Calculated properties

crystal; space group; system; theory; remark; result
diamond cubic Si; -; germanium at a substitutional site adjacent to sulfur at a substitutional site, net spin 1 μB at charge +1 and 0 μB at charge 0; r2SCAN + one-dimensional multiphonon theory with HSE06 coupling; "other routes probably dominate; such values missed their lab check badly, and real capture can be far faster"; electron capture cross-section σ_n at 300 K via direct multiphonon emission, defect charge q = +1 before capture 1.1e-15 cm²
amorphous indium gallium zinc oxide with an atomic ratio of In:Ga:Zn = 1:1:4; -; 48 Zn atoms, defect-free, quenched sample 6; HSE06 on r2SCAN geometries; "such values missed their lab check; a learned potential made the glass"; "mean abs(C_Q) of Zn-67 over all sites 19.6 MHz; average magnitude of C_Q(⁶⁷Zn) for the 43 Zn atoms bonded to 4 O 19.8 MHz; average magnitude of C_Q(⁶⁷Zn) for the 5 Zn atoms bonded to 5 O 18.3 MHz"
2H-MoTe2; P63/mmc; interstitial Na; HSE; "a lower state may be missing; this method missed its lab check"; "upper limit of the stable charge-state range 1 e; lowest stable charge state 0.00 e"
RhAl; Pm-3m, No. 221; dissolved Sc, rich limits set by the pure elements or spontaneous vacancies, ignoring other compounds; optB86b-vdW on r2SCAN geometries; "the same calculation in r2SCAN missed its lab check; may not be converged with the cell's size; this route is in doubt"; "equilibrium E_a for Rh-vacancy-assisted diffusion from the ground-state site, Rh-rich 9.26 eV; equilibrium activation energy Q for diffusion via Rh vacancies in the Al-rich limit, measured from its lowest-energy site 4.06 eV"
polar orthorhombic (Pca21) HfO2 with La on 6.25% of the cation sites and compensating vacancies on 1.56% of the O sites; -; (111) film at +3% biaxial strain, one quasi-random Hf30La2O63 cell; r2SCAN+rVV10; not checked against measurements; "mean static relative permittivity at constant strain 29.2; static dielectric constant perpendicular to the film plane at constant strain 26.7; mean optical dielectric constant 4.67; static dielectric constant along the long a axis at fixed strain 21.8; static dielectric tensor component ε_22 at constant strain 29.1; κ along the polar axis c (static, fixed strain) 36.6"
w-AlN; -; aluminum-site gallium adjacent to aluminum-site germanium, charge 0, spin 1/2, about Cs symmetry, nucleus: Al with 4 N at 1.86 to 1.90 Å, 3.16 Å from the atom with the most spin, mean of 2 alike; DD-PBE0 on HSE06 geometries; this charge is never the stable one; "quadrupole coupling constant C_Q(²⁷Al) 2.05 MHz; N↑ − N↓ in the atom's Voronoi cell 0.010 electrons"
thermal ALD of Cu on Cu(111) from Cu(P(CH3)3)Cp, then O2, then NH3; -; doses: 10 Pa for 2 s then 100 Pa for 10 s then 100 Pa for 10 s, with 5 s purges; a mean-field microkinetic model on r2SCAN+rVV10//rev-vdW-DF2 (worse than guessing on published processes); "this model missed its lab check; the precursor already loosens a ligand as it lands; the model has no sink for the precursor's carbon, so any that stays limits growth; no sign that the precursor is stable; saturation is unsure, as dense layers rebuild the surface"; upper edge of the ALD window within the scanned range of 50 to 400 °C 400 °C
GaF₃ in the amorphous phase; -; ligand transfer F* + TiCl4 → Cl* + TiFCl3, which hands Cl to a top Ga atom (originally bonded to 5 F), 1.39 nm² cell; rev-vdW-DF2//r2SCAN+rVV10; "r2SCAN+rVV10 missed its lab check on barriers; a higher saddle may lie on the way; a lower path may exist; one site of one small amorphous model; the barrier may be largely the molecule's release from another site; the saddle may be that of another motion"; "transition-state energy relative to the separated reactants -0.89 eV; reverse barrier from the adsorbed products 0.05 eV"
amorphous indium gallium zinc oxide with an atomic ratio of In:Ga:Zn = 5:1:6; -; random O atom, defect-free; r2SCAN with half a core hole; "such values missed their lab check; a learned potential made the glass"; "⟨E_onset⟩ of the O K edge (mean of 56 sites, σ_abs = 0.25 Mb, broadening 1 eV, aligned to exp. ZnO peak) 531.56 eV; lowest site-resolved O K-edge NEXAFS onset (56 sites, threshold of 0.25 Mb, spectra broadened by 1 eV and calibrated to the experimental peak of ZnO) 530.55 eV; upper end of the range of oxygen K-edge onsets across 56 sites (defined at 0.25 Mb, 1 eV spectral broadening, energy axis calibrated with the measured ZnO peak) 532.51 eV; 1σ dispersion in the onset position of the oxygen K absorption edge over 56 sites 0.44 eV; onset energy of oxygen K-shell absorption (0.25 Mb crossing, 1 eV spectral broadening, calibrated with the measured ZnO peak, average of the 3 atoms with bonds to 2 In and 1 Zn) 530.87 eV; onset energy of oxygen K-shell absorption (0.25 Mb crossing, 1 eV spectral broadening, calibrated with the measured ZnO peak, average of the 11 atoms with bonds to 2 In and 2 Zn) 531.32 eV"
amorphous indium gallium oxide with an atomic In:Ga ratio of 1:2; -; "O atom (bonded to 2 In and 2 Ga; to 2 In and 1 Ga without the defect; 2.64 Å from the defect) at an O vacancy holding two H (charge +2; as one H on metal and a hydroxyl; the missing O was bonded to 3 Ga; nearest metals Ga at 2.0 Å, Ga at 2.1 Å, Ga at 2.3 Å, Ga at 2.8 Å and Ga at 3.1 Å)"; r²SCAN; "such values missed their lab check; a learned potential made the glass"; "nuclear quadrupole coupling constant C_Q of ¹⁷O 3.74 MHz; asymmetry parameter of the nuclear quadrupole interaction 0.72"
tetragonal (P42/nmc) phase of Hf₀.₇₅Zr₀.₂₅O₂ doped with Ca on 6.25% of cation sites, with 3.12% of the O sites vacant for charge compensation; -; stress-free, one quasi-random Hf23Zr7Ca2O62 cell; HSE; "not checked against measurements; the tetragonal cell is distorted, and is tetragonal only on average"; mean optical dielectric constant 4.39
a free-standing (001) film of 6 cation layers cut from brookite (Pbca) TiO2; -; indexed on a 9.2 × 5.4 × 5.1 Å cell, with 1 × (O replaced by 2 Cl) on each face per 50 Å² cell; one-shot HSE06 on r2SCAN+rVV10 orbitals and geometries; "this method missed its lab check; the k-mesh can miss a band edge"; ionisation energy from the bulk band edge (mean of both faces) 9.22 eV
clean Ir(111); -; "band of the Si-Cl stretch of Cl bonded to Ir and Si (mixed with the bend of IrH bonded to 9 Ir and Si; symmetric Ir-Si stretch of SiH bonded to Cl and two Ir; the lower in wavenumber of 2 such; one mode per cell) at the reacting site before the step SiH2Cl* → SiH2* + Cl* (earlier: SiH2Cl2 dissociates at its bond to Cl), 1.0 nm² cell"; r2SCAN+rVV10; "not checked against measurements; one H had left the Si atom beforehand, which the equation doesn't show"; I_IR per cell (E ⊥ surface) 0.1 km/mol
4H-SiC (P63mc) with a substitutional S concentration of 3.0×10²¹/cm³ (6.25% of Si lattice sites); -; periodic array of neutral dopants, site beside 4 C (quasi-cubic), at the undoped r2SCAN lattice, site symmetry m, no spin-orbit coupling; HSE06 on r2SCAN geometries; not checked against measurements; "computed average energy of the dopant-induced band in the gap above E_v 1.51 eV; computed E_min − E_VBM for the impurity band in the gap 0.47 eV; computed upper edge of the in-gap impurity band relative to the VBM 2.04 eV; electron occupancy of the impurity band in the bandgap 100 %; S character of the in-gap impurity band 27 %; contribution of the atoms neighboring S to the in-gap impurity band 44 %"
amorphous indium gallium zinc oxide with an atomic ratio of In:Ga:Zn = 2:1:3; -; O atom (bonded to 2 In and 2 Ga at 1.85 to 2.50 Å), defect-free, quenched sample 6; HSE06 on r2SCAN geometries; "such values missed their lab check; a learned potential made the glass; the sign means little, as η is near 1"; nuclear quadrupole coupling constant C_Q of ¹⁷O -3.63 MHz
amorphous InGaZnO₄ generated with a cooling rate of 3 K/ps; -; "O atom (bonded to 2 In and 2 Zn; 3.35 Å from the defect) at interstitial H (charge +1; as a hydroxyl; nearest metals Ga at 2.5 Å, In at 2.7 Å, Ga at 2.9 Å, In at 3.1 Å and Zn at 3.1 Å)"; LAK on r2SCAN geometries; "such values missed their lab check; a learned potential made the glass"; nuclear quadrupole coupling constant C_Q of ¹⁷O -1.53 MHz
rhombohedral LaAlO3; R-3c; B on La's site; r2SCAN with HSE06 band edges; "r2SCAN misplaces the host's 4f levels; a lower state may be missing; the host's gap may be too narrow"; "(0/-2) charge transition level above the VBM 4.89 eV; (0/-2) charge transition level below the CBM 0.42 eV"
α-Al₂O₃; R-3c, No. 167; oxygen-site carbon adjacent to aluminum-site zinc, charge +2, spin 1/2, about C1 symmetry, nucleus: O with 1 C at 1.42 Å and 3 Al at 1.90 to 2.16 Å, 1.42 Å from the atom with the most spin; HSE; -; l = 1 component of the spin population in the atom's PAW sphere 0.050 electrons
MoF₆(g) + 21/2 SiH₂I₂(g) → MoSi₂(s) + 3/2 SiF₄(g) + 7 SiHI₃(g) + 7 H₂(g); -; -; ωB97M-V with measured sublimation enthalpies and rev-vdW-DF2's formation energy of the solid; this method missed its lab check; 298 K reaction enthalpy -10.29 eV
clean Al(111); -; N atom (bonded to 2 C and Si, and to Al of the surface) of intact adsorbed SiH3(NMe2), coverage 0.91 per nm²; r2SCAN+rVV10; -; "d_N-C 1.49 Å; d_N-Si 1.80 Å; d(N–Al_surf) 2.21 Å; vertical distance above the highest heavy atom of the adsorbate-free surface 2.7 Å"
CHNCH* dissociation to CHNC* + H* at the (111) surface of platinum; -; -; rev-vdW-DF2; -; "r(C···H) of the scissile bond in the transition structure 1.49 Å; imaginary frequency of the transition state (magnitude, rigid slab) 761 cm⁻¹; net QTAIM charge on the adsorbate in the transition state -0.14 e; zero-point energy correction to the forward activation energy -0.17 eV"
Zn₂SnO₄ (P₄₁₂₂) with 3.12% Cl substitution for O (1.5×10²¹ cm⁻³); -; periodic array of neutral dopants, site beside 3 Zn and 1 Sn, at the undoped r2SCAN lattice, site symmetry 1, no spin-orbit coupling; TASK on r2SCAN geometries; not checked against measurements; Fermi level position above the CBM 1.270 eV
(100) HfF₄; -; reaction Hf(NH2)3* + F* → Hf vacancy + HfF(NH2)3(g) at a top Hf atom (originally bonded to 6 F), 1.52 nm² cell; r2SCAN+rVV10; not checked against measurements; desorption energy (E_des) of the etch product 4.74 eV
ordered Hf₀.₅Zr₀.₅O₂; Pc, No. 7; hafnium-site aluminum adjacent to hafnium-site silicon, polar orthorhombic phase, Hf and Zr in alternate (001) planes, charge 0, spin 1/2, about C1 symmetry, nucleus: O with 1 Al at 1.83 Å and 1 Zr at 2.15 Å, with the most spin; HSE; a lower, rearranged state exists; "¹⁷O principal hyperfine coupling constant (smallest in magnitude) 60.9 MHz; principal component of A(¹⁷O) with the second-largest magnitude 61.8 MHz; ¹⁷O principal hyperfine coupling constant (largest in magnitude) -265 MHz; core-polarisation term of the isotropic ¹⁷O HFCC 93.4 MHz"